Calculated properties

According to PBE, SnGe2O6 in C222 has a calculated direct gap Eg,dir of 2.601 eV.
At the r2SCAN level, ordered AlP0.5As0.5 in P-4m2, tetragonal shows a calculated direct gap Eg,dir of 1.808 eV.